Calculated properties

We ran r2SCAN+rVV10 on a free-standing (110) slab of monoclinic (P21/c) ZrO<sub>2</sub> with 8 cation layers (F substituted for O at 2 F per O, 1 O replaced per 39 Å² on each face) (remark: not checked against measurements) and found that its surface stress σ<sub>s</sub> parallel to the 5.29 Å side of the cell (+ tensile, − compressive) is -0.83 N/m, its surface stress ⊥ 5.29 Å cell edge (+ tensile, − compressive) is 0.83 N/m and its abs. shear surface stress (along the 5.29 Å cell axis) is 0.32 N/m.